Calculated properties

| crystal | system | functional | remark | result |
|---|---|---|---|---|
| (0001) surface of β-Si$_3$N$_4$ covered with NH$_2$ (6.0 nm⁻²) and NH (6.0 nm⁻²) | reaction N-AlEt2* + NH3 + NH3 → N-AlEt(NH2)* + C2H6 + NH3 (co-reactant's ligand exchange; following N-H* + AlEt3 → N-AlEt2* + C2H6; the grafted Al is bonded to one N and two NH2 of the surface), 1.50 nm² cell | RPBE//r2SCAN+rVV10 | not checked against measurements | reaction energy (from the separated reactants to the separated products) -1.36 eV; reaction energy (from the separated reactants to the separated products, at the best site found) -1.45 eV; reaction energy (from the separated reactants to the adsorbed products, before desorption) -1.19 eV; desorption energy of both gaseous products -0.18 eV |
| reaction of adsorbed cyclo[CCH(O)CH$_2$CH$_2$CCHCHCH$_2$] with adsorbed O to adsorbed cyclo[CCH(O)CH$_2$CH$_2$CCHCHCH] and OH on Rh(100) | - | r2SCAN+rVV10//rev-vdW-DF2 | not checked against measurements | reaction energy (each species adsorbed separately) -0.33 eV |
| fluorinated (110) facet of rutile-phase TiO$_2$ bearing 5.2 terminally bonded and 5.2 bridge-bonded fluorine atoms per nm² | etch step *TiF2 + *O + HF(g) + H2O(g) → *TiF2-F + *O-H + H2O(g) (HF splitting its H-F bond over TiF2 and O, with H2O as the proton's relay), at a site where one Ti atom starts bonded to O at 1.86, O at 1.90, O at 1.90, O at 2.02, F at 1.97, F at 1.97 Å, 1.15 nm² cell | RPBE//r2SCAN+rVV10 | not checked against measurements; an adsorbed atom ends beneath the surface; other bonds change too; sensitive to the slab's thickness; the surface is metastable, as it has a lower form | reaction energy (from the separated reactants to the separated products, at the best site found) -1.22 eV |
| amorphous GeO2 | reaction Ge-O + NH3 → Ge-NH2 + H-O of one molecule with one Ge-O bond, at one 1.75 Å bond picked for a low transition state, with the attacked Ge bonded to 4 O, and the leaving O to 2 Ge at an angle of 160° to the bond | rev-vdW-DF2 on r2SCAN+rVV10 geometries | the same calculation in r2SCAN+rVV10 missed its lab check on reaction energies; a learned potential made the glass; the product is barely a minimum | reaction energy (from the free gas and the empty glass, negative if favourable) -0.19 eV |
| α-cristobalite SiO$_2$(101) with 4.9 single Si-OH groups per nm² | reaction O-Sb(NMe2)2* + O → O-Sb(NMe2)(NMeCH2)* + OH (hydrogen abstraction by a radical; following O-H* + Sb(NMe2)3 → O-Sb(NMe2)2* + HNMe2; the grafted Sb is bonded to one O of the surface), 1.63 nm² cell | rev-vdW-DF2//r2SCAN+rVV10 | not checked against measurements | reaction energy (from the separated reactants to the separated products) -0.73 eV |
| transfer of one hydrogen atom from a ligand of adsorbed Ir(acac)3 onto the Ir(100) surface to leave adsorbed Ir(CH$_3$C(O)CHC(CH$_2$)O)(acac)2 | acac: acetylacetonate | rev-vdW-DF2 | this method puts whole depositions too far uphill | reaction energy (each species adsorbed separately) -1.65 eV |
| the reaction AlClI* → AlI* + Cl* on Al-terminated D023-ZrAl3(110) | - | optB88-vdW//rev-vdW-DF2 | this method puts whole depositions too far uphill | reaction energy (each species adsorbed separately) 0.13 eV |
| elementary step *MoOI → *MoI + *O on tetragonal-phase MoSi$_2$(110) with mixed Mo/Si termination | - | RPBE//rev-vdW-DF2 | this method puts whole depositions too far uphill | reaction energy (each species adsorbed separately) 0.84 eV |
| amorphous GeSe | reaction Ge-Ge + CH3OH → Ge-OCH3 + H-Ge of one molecule with one Ge-Ge bond, at one 2.52 Å bond picked for a low transition state and for a low product, with the attacked Ge bonded to 3 Se and 1 Ge, and the leaving Ge to 2 Se and 2 Ge at angles of 96°, 102° and 140° to the bond | r2SCAN on r2SCAN+rVV10 geometries | the same calculation in r2SCAN+rVV10 missed its lab check on reaction energies; a learned potential made the glass | reaction energy (from the free gas and the empty glass, negative if favourable) 0.99 eV |
| hydroxylated monoclinic HfO2(-111), with 2.3 terminal OH, 2.3 bridging OH and 2.3 H2O per nm² | reaction O-H* + SiH3(NiPr2) → O-SiH3* + HNiPr2 (first ligand exchange), 1.31 nm² cell | rev-vdW-DF2//r2SCAN+rVV10 | not checked against measurements; the by-product is still bonded | reaction energy (from the separated reactants to the adsorbed products, before desorption) -0.93 eV; desorption energy of the gaseous product 0.87 eV |
| reaction Al(CH3CH(CH2)CH3)2(dmap)* → Al(CH3CH(CH2)CH3)(dmap)* + CH3CH(CH2)CH3* on Al/Cu-terminated η2-CuAl(001) (axes b < c < a) | dmap: 1-dimethylamino-2-propoxide | optB88-vdW//rev-vdW-DF2 | this method puts whole depositions too far uphill | reaction energy (each species adsorbed separately) -0.33 eV |
| breakdown of Co(CH$_2$CHCH$_2$)(CO)$_2$ already adsorbed on Co/Si-terminated CoSi$_2$(110) into Co(CH$_2$CHCH$_2$)(CO)* and CO* | - | optB88-vdW//rev-vdW-DF2 | this method puts whole depositions too far uphill | reaction energy (each species adsorbed separately) -0.27 eV |
| reaction Ni(cyclo[CCHCHCHCH])(Cp)* → Ni(Cp)* + cyclo[CCHCHCHCH]* on Al-terminated Ni2Al3(10-11) | - | optB88-vdW//rev-vdW-DF2 | this method puts whole depositions too far uphill | reaction energy (each species adsorbed separately) -0.74 eV |
| the reaction Hf(NH2)(Cp)* → HfCp(NH)* + H* on Hf/N-terminated HfN(100) | - | RPBE//rev-vdW-DF2 | this method puts whole depositions too far uphill | reaction energy (each species adsorbed separately) -0.35 eV |
| CC(O)CC(CF$_3$)O* → CCCC(CF$_3$)O* + O* step on the (101) face of Al/Cu-terminated θ-CuAl$_2$ | - | rev-vdW-DF2 | not checked against measurements; the surface itself rearranges | reaction energy (each species adsorbed separately) -0.75 eV |
| surface reaction TaCl$_5$_ad → TaCl$_4$_ad + Cl_ad on Al-terminated Al$_3$Ta(110) in the presence of 4.3 coadsorbed I per nm² | 1.4 nm² cell | optB88-vdW//rev-vdW-DF2 | this method puts whole depositions too far uphill; the layer rearranges into a higher form than its reference, and a lower one may exist; an adsorbed state may be short-lived | reaction energy (each species adsorbed separately) 0.13 eV |